First-principles data

When GaSb (gallium antimonide) is calculated with revTPSS, the mean atomic volume is 28.7 Å^3/atom.